| crystal | symmetry | case | theory | remark | result |
|---|---|---|---|---|---|
| Sc$_2$Se$_2$Te | R3m | - | r²SCAN | - | effective mass of electrons 0.51 m₀ |
| Sc2FeIr | P4/mmm | - | PBEsol | - | mass per unit volume 9.034 g/cm3; average distance from each atom to its closest neighbor 2.722 angstrom; lattice parameter a 4.457 angstrom; cell parameter along the c axis 3.127 angstrom; average nearest-neighbor distance at the 8-coordinate Sc site 2.722 angstrom |
| Pu$_2$O$_2$S | P$\bar{3}$m1 | +2.4% uniaxial strain along [0001], other dimensions held | PBEsol | - | highest spin magnetic moment among all atomic sites 4.220 μB; total energy per atom referenced to zero strain 5.470 meV/atom; uniaxial tensile stress (negative in compression) 4.327 GPa |
| Hf$_2$Ti$_7$C$_6$ | P1 | - | r²SCAN | - | N(E) within ~0.4 eV of E$_F$ 0.528 states/eV per atom |
| NiTi$_2$S$_4$ | C2/m | - | PBEsol | - | bulk modulus 105 GPa |
| double perovskite Ba$_2$LuBiO$_6$ | - | - | PBEsol | - | energy relative to the R$\bar{3}$ phase 6.73 meV/atom |
| La2ZrN2Se2 | I4/mmm | - | PBEsol | doubtful | effective mass of electrons 0.24 m₀ |
| Mo$_3$Ru$_3$Co$_2$ | Pmm2 | - | r²SCAN | - | calculated band gap E$_g$ 0.0 eV |